DFT results

PET-OMat-S (machine-learned potential) gives NaLiSc₂Te₄ [P4/mmm] a C44 of 20.05 GPa. PBE+D3(BJ) predicts that a 2D sheet of In₂Ga₂S₃Te [Cm] (N = 2 layers) has a cleavage energy of 0.27 J/m². DFT (PBEsol) predicts that the (100) surface of MgTaNbO6 [P-421m] (9.5 Å film) has a calculated E_g (direct) of 2.877 eV. PW91 predicts that V_Hf⁰ (4-fold site) in Hf₂SnSiO₈ [I4̄m2] (calculated in a cell of 24 atoms) has a calculated maximum gap around the Fermi energy of 2.699 eV and a calculated energy gap between occupied and unoccupied states of 0.000 eV. r2SCAN+SOC predicts that In substituting for W in WMoS2Te2 [P3m1] (1 in 4) (remark: doubtful: it includes the strain energy of another functional's geometry) has a substitution energy of 3.18 eV. DFT (PBE) predicts that Ba substituting for K (6-fold site) in Rb2K2OBr2 [Imm2] (10% Ba) has an a-axis length of 5.313 Å, a b-axis length of 5.580 Å, a c lattice constant of 17.24 Å and a relative change in volume per atom of 2.446 %. DFT (PBE) gives Mg_Ge⁰ in Mg₂GeSiO₆ [R3] (supercell size: 40 atoms, reference: pure elements) a defect formation energy of 2.35 eV. DFT (PBE) gives the (112̄0) face of CdHgS₂ [P3m1] (4.2 Å slab) a conduction band minimum below the vacuum level of 3.92 eV. SevenNet-l3i5+D3(BJ) (machine-learned potential) gives the (001) surface of ReSTe [F-43m] (10.0 Å film) a surface energy σ of 0.81 J/m². DFT (PBE) predicts that Fe₂CoNi₅ [Pmmm] has a DOS within ~0.4 eV of E_F of 0.790 states/eV per atom, a spin polarisation near the Fermi level of -55.42 % and a maximum local spin moment of 2.844 Bohr magnetons. DFT (PBE) gives the (112̄0) face of Ca₂P [R3̄m] (6.2 Å slab) a DOS within ~0.2 eV of E_F of 0.578 states/eV per atom. SevenNet-0 (machine-learned potential) predicts that HfZr₃O₈ [I4̄2m] has a formation energy of -3.39 eV per atom. DFT-LDA gives the (001) face of CoRu [Cmcm] (11.7 Å slab) a net magnetic moment μ of 0.30 μB/atom. r2SCAN+rVV10 gives Te₄S₅ [P1] a formation energy of -0.01 eV per atom. DFT (PBEsol) predicts that B substituting for Si in orthorhombic MgSiN2 [Pna21] (25% B) has a net spin magnetization integrated over the cell of 0.955 Bohr magnetons and a maximum local spin moment of 0.216 Bohr magnetons. PET-OMat-S (machine-learned potential) predicts that the (100) face of Ga₂Al₃P₂As₃ [Imm2] (4.0 Å slab) has a surface energy σ of 0.57 J/m².